P63mc ZnO containing 2.6×10²¹ cm⁻³ of Bi_Zn substitutional defects (6.25% of Zn sites), periodic array of neutral dopants, at the undoped r2SCAN lattice, no spin-orbit coupling | r2SCAN (remark: the same calculation in HSE06 missed its lab check; the Fermi level is uncertain) | EF − E_VBM 2.846 eV | absorption-edge blueshift 1.843 eV
BAs (F-43m) with Ge on 3.12% of the B sites (1.1×10²¹ cm⁻³), periodic array of neutral dopants, at the undoped r2SCAN lattice, no spin-orbit coupling | TASK on r2SCAN geometries (remark: the same calculation in HSE06 missed its lab check) | EF − E_VBM 1.770 eV | electron optical effective mass 0.359 m_e | intraband plasma frequency 2.09 eV
Nb_Zn-doped MgZnO2 (Pmc2_1, 3.12% of Zn sites, 6.6×10^20 cm^-3), ordered alloy, periodic array of neutral dopants, at the undoped r2SCAN lattice, no spin-orbit coupling | r2SCAN (remark: the same calculation in HSE06 missed its lab check) | EF − E_VBM 3.390 eV | absorption-edge blueshift 0.738 eV | electron optical effective mass 0.448 m_e | intraband plasma frequency 1.43 eV
InAlP2:Si (P-4m2, [Si] = 6.8×10²⁰ cm⁻³, 6.25% of In sites), ordered alloy, periodic array of neutral dopants, at the undoped r2SCAN lattice, no spin-orbit coupling | HSE06 on r2SCAN geometries (remark: this method missed its lab check; the sampled k-points may miss some valleys) | EF − E_VBM 2.477 eV | electron optical effective mass 0.440 m_e | intraband plasma frequency 1.46 eV
cubic BN (F-43m) with S on 1.56% of the N sites (1.3×10²¹ cm⁻³), periodic array of neutral dopants, at the undoped r2SCAN lattice, no spin-orbit coupling | LAK on r2SCAN geometries (remark: the same calculation in HSE06 missed its lab check) | EF − E_VBM 5.799 eV | electron optical effective mass 0.442 m_e | intraband plasma frequency 2.04 eV